Simulation summary

Q: What does harmonic transition-state theory on r2SCAN+rVV10//rev-vdW-DF2 give for CH<sub>3</sub>C(C)C(C)(CH<sub>3</sub>)O(ads) → CH<sub>3</sub>C(C)C(CH<sub>3</sub>)O(ads) + C(ads) on Ru(0001) (remark: the same calculation in rev-vdW-DF2 missed its lab check on barriers)?
A: The log10 of the forward rate constant in s⁻¹ (200 °C) is 6.0, the log10 of the forward rate constant in s⁻¹ (300 °C) is 7.4, the log10 of the forward rate constant in s⁻¹ (400 °C) is 8.3 and the log10 of the backward rate constant in s⁻¹ (300 °C, per site at unit coverages) is 0.4.

Task: estimate the DFT (r2SCAN) result for Ge on Al's site next to Si on Al's site in α-Al2O3 (R-3c) (charge 0).
Answer: Bader charge of O (mean over 3 atoms 1.5 Å from the defect's centre) -1.63 e, Bader charge of O (mean over 3 atoms 2.8 Å from the defect's centre) -1.60 e, Bader charge of Al (mean over 2 atoms 2.8 Å from the defect's centre) 2.52 e, Bader charge of O (mean over 3 atoms 2.9 Å from the defect's centre) -1.67 e, Bader charge of Al (mean over 3 atoms 3.0 Å from the defect's centre) 2.52 e and Bader charge of O (mean over 2 atoms 4.6 Å from the defect's centre) -1.67 e

Q: What does transition-state theory on rev-vdW-DF2//r2SCAN+rVV10 give for the reaction Ru(tmm)(CO)3 → Ru(tmm)(CO)2* + CO (Ru(tmm)(CO)3 = tricarbonyl(trimethylenemethane)ruthenium) at a full inhibitor layer of butanoic acid (bound by nPrCOOH + NH2* → C4H7O2* + NH3; 4.3 per nm²) on amorphous Si<sub>3</sub>N<sub>4</sub> with surface densities of 4.3 NH<sub>2</sub> and 4.3 NH per nm² (1.16 nm² cell, gas at 10 Pa) (remark: not checked against measurements; from a constrained structure, not a true saddle; its edge-sharing tetrahedra may be unusually reactive; one patch of a glass that a learned potential made; the final products' energy is unknown; the slab has a lower form; with estimated vibrations)?
A: The log10 of the net rate per site in s⁻¹, ignoring competing reactions (150 °C) is -39.1, the log10 of the net rate per site in s⁻¹, ignoring competing reactions (250 °C) is -31.7 and the log10 of the net rate per site in s⁻¹, ignoring competing reactions (350 °C) is -26.6.

Task: estimate the detailed balance with unit sticking on RPBE//rev-vdW-DF2 result for CH<sub>3</sub>NCH<sub>2</sub> adsorbate on the silicon-terminated (111) face of TiSi<sub>2</sub> in the C54 structure (remark: the same calculation in rev-vdW-DF2 missed its lab check on binding energies).
Answer: log10 of the desorption rate constant in s⁻¹ (200 °C) 10.8, log10 of the desorption rate constant in s⁻¹ (300 °C) 12.0 and log10 of the desorption rate constant in s⁻¹ (400 °C) 12.9

Task: estimate the G0W0@r2SCAN result for amorphous indium gallium zinc oxide with In:Ga:Zn = 3:1:2 (remark: a learned potential made the glass; larger cells give narrower gaps).
Answer: calculated gap with tail states 2.52 eV

Q: What does hybrid DFT (HSE06) give for vanadium on W's site beside O on Se's site in free-standing monolayer 2H-WSe2?
A: The most stable charge with Fermi level in mid gap is -1 e, the highest stable charge is 0.00 e and the lowest stable charge is -1 e.

Task: estimate the HSE06 on r2SCAN geometries result for a Zn atom (neighbours O at 1.95, 1.99 and 2.00 Å; H at 1.64 and 1.85 Å; nearest metal Zn at 2.80 Å; 1.64 Å from the defect) at an O vacancy holding two H (charge +1; as two H on metals; the missing O was bonded to 1 In and 3 Zn; nearest metals Zn at 1.7 Å, In at 1.9 Å, Zn at 2.2 Å, Zn at 2.7 Å and In at 3.2 Å) in a-InZnO (In:Zn = 1:2) (remark: a learned potential made the glass; this form is never the stable one in HSE06).
Answer: net s spin on the atom (in its PAW sphere) -0.012 electrons, net p spin on the atom (in its PAW sphere) -0.002 electrons and net d spin on the atom (in its PAW sphere) 0.087 electrons

Task: estimate the detailed balance with unit sticking on RPBE//rev-vdW-DF2 result for adsorbed O<sub>2</sub> on Ir(111) (remark: the same calculation in rev-vdW-DF2 missed its lab check on binding energies).
Answer: log10 of the desorption rate constant in s⁻¹ (200 °C) 8.0, log10 of the desorption rate constant in s⁻¹ (300 °C) 9.5 and log10 of the desorption rate constant in s⁻¹ (400 °C) 10.5

Q: What does transition-state theory on optB88-vdW//r2SCAN+rVV10 (no better than guessing on published processes) give for the initial uptake of trichloro(cyclopentadienyl)hafnium after the inhibitor acetic acid (100 Pa; a full layer wherever it stays) on bare W(110) as against amorphous SiO<sub>2</sub> with 4.1 × 10¹⁴ OH/cm² (precursor at 10 Pa) (remark: r2SCAN+rVV10 missed its lab check on sticking probabilities; first steps on ideal surfaces, not a film's selectivity; one patch of a glass that a learned potential made; the limits are for a further step that takes 1 s or no time; the slab has a lower form; this approach missed its lab check on selectivity; uptake on SiO2 may be too high; uptake on W(110) is rough)?
A: The lower limit of log10 of the uptake rate on W(110) over that on SiO2 (150 °C) is -25.0 and the upper limit of log10 of the uptake rate on W(110) over that on SiO2 (150 °C) is -17.9.

Task: estimate the HSE06//r2SCAN+rVV10 result for the reaction O(surface) + Cl2(g) → 2 Cl(surface) + 1/2 O2(g) on initially bare m-HfO<sub>2</sub>(-111) after substitution of 0.8 O/nm² by 2 Cl per O removed (1.31 nm² cell) (remark: not checked against measurements).
Answer: mean reaction energy (from zero up to this coverage) -1.37 eV

Q: What does transition-state theory on rev-vdW-DF2//r2SCAN+rVV10 give for the reaction [C4H9O3P]H* + Ru(EtCp)(dmpd) → [C4H9O3P]Ru(EtCp)* + Hdmpd (Ru(EtCp)(dmpd) = (2,4-dimethylpentadienyl)(ethylcyclopentadienyl)ruthenium) at a full inhibitor layer of butylphosphonic acid (bound by BuPO3H2 + OH* → PC4H10O3* + H2O; 0.7 per nm²) on methylated amorphous SiO<sub>2</sub> as a model for SiOCH, with 2.8 Si–CH<sub>3</sub> nm⁻² and 1.4 OH nm⁻² (1.45 nm² cell, gas at 10 Pa) (remark: not checked against measurements; from a constrained structure, not a true saddle; one patch of a glass that a learned potential made; the slab may have a lower form; the top may be a constrained point on the way into the layer; with estimated vibrations)?
A: The log10 of the net rate per site in s⁻¹, ignoring competing reactions (150 °C) is -12.4, the log10 of the net rate per site in s⁻¹, ignoring competing reactions (250 °C) is -10.3 and the log10 of the net rate per site in s⁻¹, ignoring competing reactions (350 °C) is -8.8.

Q: What does RPBE//rev-vdW-DF2 give for the decomposition of the SiH adsorbate to H and Si adatoms on molybdenum (321)?
A: The activation barrier from the adsorbed reactant is 0.03 eV.